When gaseous Cu(NH2)(acac)⁻ (singlet, anion of: (acetylacetonato)(amido)copper) is calculated with ωB97X-D3(BJ), the Hirshfeld charge on the Cu atom is 0.20 e, the Hirshfeld charge on the amido ligand is -0.52 e and the Hirshfeld charge on the acetylacetonato ligand is -0.69 e.